Within HSE06 hybrid DFT, Cl on C's site next to interstitial F in 4H-SiC (P63mc) (4H polytype, charge -1, spin 1/2, on the hexagonal site of C, about C1 symmetry, nucleus: Si with 4 C at 1.88 to 1.90 Å and 1 Si at 2.64 Å, 2.64 Å from the atom with the most spin) (remark: rough, as it's sensitive to the k-mesh; the isotropic part lacks core polarization) is found to have a principal ²⁹Si hyperfine value (smallest in size) of 0.18 MHz, a principal ²⁹Si hyperfine value (middle in size) of 0.72 MHz and a principal ²⁹Si hyperfine value (largest in size) of -3.96 MHz.